DFT results

gas-phase reaction Al(OtBu)3 + HF → AlF(OtBu)2 + tBuOH
functional: ωB97M(2)//PBE0-D3(BJ)
remark: not checked against measurements
reaction enthalpy at 298 K: -40.3 kJ/mol

gas-phase reaction SiCl(CH3)3 + Si(NH2)4 → Si(CH3)3(NHSi(NH2)3) + HCl, second reactant: a molecular model of an amino group; surface modeled: silicon nitride
functional: PW6B95-D3(BJ)//ωB97X-D3(BJ)
remark: not checked against measurements
reaction enthalpy at 298 K: 42.7 kJ/mol

formation of MoO2(SiBrCl2)Br from MoO2Br2 and SiCl2 via gas-phase insertion
functional: CCSD(T)//ωB97X-D3(BJ)
remark: the same calculation in ωB97M-V missed its lab check on transition metals' reaction enthalpies; a species has a lower, rearranged form
reaction enthalpy at 298 K: -107.2 kJ/mol

gas-phase reaction Ru(EtCp)(dmpd) → Ru(dmpd) + EtCp, dmpd: 2,4-dimethylpentadienyl
functional: CCSD(T)//PBE0-D3(BJ)
remark: not checked against measurements
reaction enthalpy at 298 K: 540.9 kJ/mol